Calculated properties

reaction Al(iPr-amd)(CH3)2* → Al(iPr-amd)(CH3)* + CH3* on Al/Cu-terminated θ-CuAl2(101), iPr-amd: N,N'-diisopropylacetamidinate by rev-vdW-DF2 (remark: this method puts whole depositions too far uphill) -> reaction energy (each species adsorbed separately) -0.48 eV
SiOCN glass (H atomic fraction 11%, model stoichiometry Si40O40N18C10H14), reaction Si-O + HBr → Si-Br + H-O of one molecule with one Si-O bond, lowest among the bonds of this kind examined by rev-vdW-DF2 on r2SCAN+rVV10 geometries (remark: the same calculation in r2SCAN+rVV10 missed its lab check on reaction energies; the glass is a bond-switching model) -> reaction energy (from the free gas and the empty glass, negative if favourable) -0.09 eV